Simulation summary

When Cd2Zn4S2TeSe3 (C2) (fixed Mg2Zn4S2TeSe3 cell) is calculated with HSE06, the calculated lowest direct band-gap energy E_dir is 2.063 eV.
We ran r2SCAN on LiNbO2 (P63/mmc) (uniaxial strain ε = -2% along [11-20]) and found that its strain energy is 5.129 meV atom⁻¹ and its uniaxial stress (tension positive) is -8.755 GPa.
When Zn2Hg4Se3S3 (P1) (fixed Cd2Hg4Se3S3 cell) is calculated with r2SCAN, the average nearest-neighbor distance is 2.515 Å and the mean Zn-site bond distance (CN = 4) is 2.458 Å.
When TiTa2SiC4 (P3m1) is calculated with HSE06 (remark: doubtful; without LO-TO splitting), the ω_max(Γ) is 738 cm^-1.
We ran PBEsol on Ca2GeSiN4 (I-4) and found that its E_f is -1.09 eV/atom.
We ran HSE06 on Sc6Ir3Ni2Pd (Cmmm) and found that its E_f is -0.96 eV/atom.
When CaPtMnSi2 (I-4m2) is calculated with PBEsol, the DOS near E_F (about ±0.2 eV) is 0.739 states/eV per atom, the DOS spin polarization near E_F is -51.52 % and the maximum site-projected spin moment is 1.436 μ_B.
We ran HSE06 on RbInSe (Cmcm) (uniaxial strain ε = +2% along [010]) and found that its volume is 34.4 Å³ per atom.